DFT (PBEsol) run on ClTl (Fm-3m, cubic), (001) face, slab thickness = 12.7 Å finished: CBM depth below vacuum = 2.7 eV
WC run on Tl2ZnF4 (I4/mmm), (001) surface, 20.7 Å film finished: CBM depth below vacuum = 2.3 eV
rMS-RPBEl run on O6Rh2W (P42/mnm, tetragonal), (001) face, slab thickness = 13.5 Å finished: CBM depth below vacuum = 3.9 eV
r2SCAN meta-GGA run on BeMgSe2 (Cm, monoclinic), (010) face, slab thickness = 5.8 Å finished: CBM depth below vacuum = 3.2 eV
vdW-DF2 run on HfN2Zn (P3m1, trigonal), (11-20) face, slab thickness = 9.7 Å finished: CBM depth below vacuum = 2.2 eV
r2SCAN+rVV10 run on As2K3Na2Rb (P3m1, trigonal), (11-20) face, slab thickness = 5.3 Å finished: CBM depth below vacuum = 2.0 eV
vdW-DF run on AlAsIn4Sb4 (Imm2, orthorhombic), (010) face, slab thickness = 9.0 Å finished: CBM depth below vacuum = 3.8 eV
DFT (PBEsol) run on YAgS2 (C2/m), (110) surface, 11.5 Å film finished: CBM depth below vacuum = 3.3 eV
rVV10 run on Cl2MnO2Sn2 (C2/m, monoclinic), 2D sheet, 2 layers thick (remark: not the ground state) finished: CBM depth below vacuum = 3.9 eV
DFT (PBEsol) run on Ba2Sr2P2O (I4/mmm), (100) surface, 4.8 Å film finished: CBM depth below vacuum = 1.6 eV
LAK run on TeZn, (110) face, slab thickness = 17.1 Å finished: CBM depth below vacuum = 3.1 eV [measured: TeZn (F-43m): electron affinity 3.5 eV (300 K)]
vdW-DF-cx run on SrSeO3 (Pnma), (100) surface, 6.2 Å film finished: CBM depth below vacuum = 0.5 eV
DFT-LDA run on Al2As3Ga (Pmn21, orthorhombic), (100) face, slab thickness = 10.0 Å finished: CBM depth below vacuum = 4.4 eV
HSEsol run on Ga5N2P3 (Imm2, orthorhombic), (100) face, slab thickness = 3.6 Å finished: CBM depth below vacuum = 3.4 eV
HSE06 hybrid DFT run on CdPb3SSe3 (Cm, monoclinic), (010) face, slab thickness = 4.2 Å finished: CBM depth below vacuum = 2.8 eV
r2SCAN+rVV10 run on Zn5S2SeTe2 (Cm), (010) surface, 8.1 Å film finished: CBM depth below vacuum = 3.3 eV
BLYP run on AsBi3Te3 (P21/m, monoclinic), (010) face, slab thickness = 8.6 Å finished: CBM depth below vacuum = 4.3 eV
r2SCAN meta-GGA run on Al2BGaN4 (I-4, tetragonal), (100) face, slab thickness = 4.2 Å finished: CBM depth below vacuum = 3.6 eV
DFT (PBEsol) run on ScAgTe2 (P-421m), (101) surface, 15.1 Å film finished: CBM depth below vacuum = 4.3 eV
HSE06 hybrid DFT run on AsClTe, substitutional oxygen on the chlorine site in a sheet, on 1 of 12 sublattice sites (remark: doubtful) finished: CBM depth below vacuum = 5.3 eV
DFT (PBEsol) run on hexagonal diamond Si (P63/mmc), (10-11) surface, 10.3 Å film, hydrogen-capped finished: CBM depth below vacuum = 3.8 eV
sX-LDA run on WSSe (Pnnm), sheet, 1 layer finished: CBM depth below vacuum = 3.9 eV
HSE06 hybrid DFT run on Pb2SnS3 (Pmmn), (010) surface, 12.4 Å film finished: CBM depth below vacuum = 2.8 eV
HSE06 hybrid DFT run on O6PbSnSr2 (P21/c, monoclinic), (010) face, slab thickness = 8.8 Å finished: CBM depth below vacuum = 4.7 eV
r2SCAN meta-GGA run on MgCN2 (P63/mmc), (11-20) surface, 4.9 Å film finished: CBM depth below vacuum = 1.9 eV
HSE06 hybrid DFT run on B8 AlP, (11-20) face, slab thickness = 7.2 Å finished: CBM depth below vacuum = 5.9 eV
r2SCAN+rVV10 run on PtSe8Sn2Zr (C2, monoclinic), 2D sheet, 2 layers thick finished: CBM depth below vacuum = 5.1 eV
HSE06 hybrid DFT run on PdTl2F6 (P-3m1), (10-11) surface, 10.4 Å film finished: CBM depth below vacuum = 4.8 eV
HSEsol+SOC run on H6NiSr (R-3m, rhombohedral), (11-20) face, slab thickness = 11.6 Å finished: CBM depth below vacuum = 3.4 eV
HSE06+D3 run on Hf4S10Zr (C2/m, monoclinic), 2D sheet, 2 layers thick finished: CBM depth below vacuum = 5.0 eV
PBEsol+D3 run on La2O5Sn (Pbam, orthorhombic), (010) face, slab thickness = 9.7 Å finished: CBM depth below vacuum = 2.0 eV
HSE06 hybrid DFT run on VSiO3, (001) film, about 10 Å thick (on the ordered crystal's own axes), with S for the outermost O finished: CBM depth below vacuum = 3.1 eV